Computed values

PBE0-D3(BJ)//ωB97X-D3(BJ) predicts that the reactant complex of the gas-phase reaction Al(CH3CH(CH3)O)(CH3)2 + Si(O)(OSiH3)3 → Al(CH3CH(CH3)O)(CH2)(CH3) + Si(OH)(OSiH3)3 (doublet; second reactant: a molecular model of a non-bridging oxygen, which is an Si-O radical; surface modeled: silica) (remark: not checked against measurements) has a relative enthalpy ΔH at 298 K (isolated reactants taken as zero) of -275.8 kJ/mol.
PBE0-D3(BJ)//ωB97X-D3(BJ) predicts that the product complex for the gas-phase ligand-exchange reaction MoCl5 + AlI3 → MoCl4I + AlClI2 (doublet) (remark: not checked against measurements) has a relative enthalpy ΔH at 298 K (isolated reactants taken as zero) of -119.7 kJ/mol.
PBE0-D3(BJ)//ωB97X-D3(BJ) predicts that the reactant complex of the gas-phase oxidative addition Ir(MeCp) + HI → IrH(MeCp)I (triplet) (remark: not checked against measurements; strong spin-orbit coupling is left out) has a relative enthalpy ΔH at 298 K (isolated reactants taken as zero) of -127.3 kJ/mol.
r2SCAN-D4//ωB97X-D3(BJ) predicts that the entrance-channel complex of the gas-phase MoCl5 + AlH(CH3)2 → MoHCl4 + Al(CH3)2Cl exchange reaction (doublet) (remark: not checked against measurements) has a relative enthalpy ΔH at 298 K (isolated reactants taken as zero) of -49.1 kJ/mol.
PBE0-D3(BJ)//ωB97X-D3(BJ) predicts that the reactant complex of the gas-phase reaction Ru(chd)(CO)2 + cyclo[NHSiH2NHSiH2] → RuH(cyclo[NSiH2NHSiH2])(chd)(CO)2 (singlet; second reactant: a molecular model of a silazane ring of two Si; surface modeled: silicon nitride; chd: 1,3-cyclohexadiene) (remark: not checked against measurements; a structure keeps a stray imaginary mode) has a relative enthalpy ΔH at 298 K (isolated reactants taken as zero) of -129.1 kJ/mol.
r2SCAN-D4//ωB97X-D3(BJ) gives the reactant complex of the gas-phase reaction Al(CH3)3 + cyclo[OSiH2OSiH2] → Al(OSiH2OSiH2CH3)(CH3)2 (singlet; second reactant: a molecular model of a siloxane ring of two Si; surface modeled: silica) (remark: not checked against measurements) a relative enthalpy ΔH at 298 K (isolated reactants taken as zero) of -79.2 kJ/mol.
ωB97M-V//ωB97X-D3(BJ) gives an intermediate of the gas-phase ligand exchange Ta(CH3O)5 + AlH3 → TaH(CH3O)4 + AlH2(CH3O) (singlet, with both the old and the new bonds) (remark: not checked against measurements) a relative enthalpy ΔH at 298 K (isolated reactants taken as zero) of -168.3 kJ/mol.
PW6B95-D3(BJ)//ωB97X-D3(BJ) gives the reactant adduct of the vapor-phase abstraction step TaI5 + SiH3 → TaI4 + SiH3I (doublet) (remark: not checked against measurements; strong spin-orbit coupling is left out) a relative enthalpy ΔH at 298 K (isolated reactants taken as zero) of -33.2 kJ/mol.